DFT results

rev-vdW-DF2 predicts that the reaction AlH3(N(CH3)3)* → AlH3* + N(CH3)3* on Ir(111) precovered with 3.1 acac per nm² (1.61 nm² cell, acac: acetylacetonate) (remark: this method missed its lab check on clean surfaces' barriers; the layer has a lower arrangement that the search missed; the barrier may be far too high, as the path may not begin at the reactant's lowest pose; the layer rearranges into a higher form than its reference, and a lower one may exist; the search may have missed a lower arrangement of the layer; only an estimate, as no saddle converged; the clean surface's cell may differ in width; the clean surface's value is doubtful) has an energy of the transition state less that on the clean surface, both relative to the gas of 0.75 eV. r2SCAN+rVV10//rev-vdW-DF2 gives the reaction Ru(EtCp)(dmpd)* + O* → Ru(CH3C(CH2)CHC(CH2)CH2)(EtCp)* + OH* on Ru(10-15) precovered with 5.9 O per nm² (1.69 nm² cell, dmpd: 2,4-dimethylpentadienyl) (remark: the same calculation in rev-vdW-DF2 missed its lab check on clean surfaces' barriers; the barrier may be far too high, as the path may not begin at the reactant's lowest pose; the layer rearranges into a higher form than its reference, and a lower one may exist; the search may have missed a lower arrangement of the layer; the clean surface's cell may differ in width) an energy of the transition state less that on the clean surface, both relative to the gas of 2.59 eV. rev-vdW-DF2 gives the reaction HCOOH* → COOH* + H* on Mo(110) precovered with 1.7 (CH3)3CN per nm² (1.75 nm² cell) (remark: this method missed its lab check on clean surfaces' barriers; the clean surface's cell may differ in width) an energy of the transition state less that on the clean surface, both relative to the gas of -0.11 eV. RPBE//rev-vdW-DF2 gives HCHO* → CH2* + O* on Cp-precovered Rh(111) (1.9 Cp/nm²) (simulation cell of 1.57 nm² in the surface plane) (remark: the clean surface's cell may differ in width) an energy of the transition state less that on the clean surface, both relative to the gas of 0.07 eV.